HSE06 on r2SCAN geometries gives a Zn atom (with a share of the trapped electrons; neighbours O at 1.85, 2.08 and 2.13 Å; nearest metal In at 2.53 Å; 4.87 Å from the defect) at interstitial H (charge -1; as a hydroxyl; nearest metals Zn at 2.1 Å, Ga at 2.3 Å, Ga at 2.5 Å, In at 2.9 Å and In at 3.2 Å) in amorphous InGaZnO4 (cooled at 270 K/ps) (remark: such values missed their lab check; a learned potential made the glass; metals trap two of the electrons, and in HSE06 such forms are almost never as stable as charge +1; includes a lasting rearrangement of the glass) a quadrupole coupling C_Q of ⁶⁷Zn of -30.3 MHz and a field-gradient asymmetry η of 0.45.
HISS predicts that an iridium interstitial defect in low quartz (silicon dioxide) (spin-polarized, total moment 0 μB at charge state -1 and 1 μB at charge state -2, not the lowest-energy structure but a metastable one at charge state -2) (remark: one vibration describes it poorly; such barriers missed their lab check, and real ones can be far lower) has a classical capture barrier from the configuration-coordinate curves (electron capture at charge -1) of 0.82 eV.